Computed values

HSE run on YSc2GaN4 [Pmmm] finished: calculated direct gap Eg,dir = 1.633 eV
GW (G0W0 from r2SCAN) run on AsBa₄ITe₂ [I4/mmm], in the Ba₄SbTe₂I lattice finished: calculated direct gap Eg,dir = 1.864 eV
GW (G0W0 from r2SCAN) run on Bi₂S₂Se [R3m] finished: calculated direct gap Eg,dir = 0.887 eV
DFT-LDA run on BrClGe [C2/m], pressure: 6 GPa finished: calculated direct gap Eg,dir = 1.848 eV
HSE06+D3 run on C2F6Hg2O6Se2 [P-1], at 1.5 GPa finished: calculated direct gap Eg,dir = 4.305 eV, hole eff. mass (directional harmonic avg.) = 3.783 m₀
rSCAN run on GaLiO₂ [P6₃/mmc] finished: calculated direct gap Eg,dir = 3.568 eV [experiment: GaLiO2 (Pna21): band gap 5.2 eV]
r²SCAN run on Cl₂ILi [P6₃/mmc], pressure: 0.5 GPa finished: calculated direct gap Eg,dir = 0.965 eV
HSE06+D3(BJ) run on S [P2₁/c] finished: calculated direct gap Eg,dir = 3.387 eV
r²SCAN run on Br₂HfI₄In₂ [C2/m], -1.5% (100) biaxial strain finished: calculated direct gap Eg,dir = 2.359 eV
GGA-PBEsol run on LiMgSeH [R-3m] finished: calculated direct gap Eg,dir = 3.380 eV
DD-RSH-CAM run on BiCs₄O₅Sb [Cm] finished: calculated direct gap Eg,dir = 5.122 eV, median optical transition energy = 10.40 eV
DFT-LDA run on Cd₃Mg₂Se₄Te [Imm2] finished: calculated direct gap Eg,dir = 0.754 eV
HSE run on HgPb₃S₃Se [R3m] finished: calculated direct gap Eg,dir = 1.061 eV
HSE run on PbSSe₃Zn₃ [Pmm2], under uniaxial strain of +1% in the [010] direction finished: calculated direct gap Eg,dir = 2.263 eV
DD-RSH-CAM run on Bi₃NbO₇ [C222₁], +1.6% (010) biaxial strain finished: calculated direct gap Eg,dir = 3.571 eV
LAK run on CaO₆PRaSc [F-43m] finished: calculated direct gap Eg,dir = 4.096 eV